Calculated properties

Calculations on cubic La3Rh3Te4 (space group I-43d) with r2SCAN yield a 5d-projected local density of states at the Fermi level per eV per lanthanum atom of 1.05, a 4f-projected local density of states at the Fermi level per eV per lanthanum atom of 0.16, a 4d-projected local density of states at the Fermi level per eV per rhodium atom of 1.84, a 5s-projected local density of states at the Fermi level per eV per tellurium atom of 0.023 and a 5p-projected local density of states at the Fermi level per eV per tellurium atom of 1.01. Calculations on cubic CaLaPdPt (space group F-43m) with r2SCAN yield a ΔHf of -0.93 eV per atom. Calculations on orthorhombic AlIr2Mg2 (space group Immm) with r2SCAN yield a dNN(Ir–Al) of 2.45 Å and a dNN(Mg–Ir) of 2.77 Å. With r2SCAN, we obtain for Sc3RhZn (space group Cmcm) an elastic stiffness C44 of 45.5 GPa, an elastic stiffness C55 of 35.4 GPa and an elastic stiffness C66 of 50.3 GPa.